First-principles data

SiCl4 adsorbed on α-cristobalite SiO2(101) with 4.9 Cl per nm², undissociated, 0.61 molecules/nm² by ωB97M-V//r²SCAN+rVV10 (remark: not checked against measurements) => E_slab+ads − E_slab − E_ads,free -0.39 eV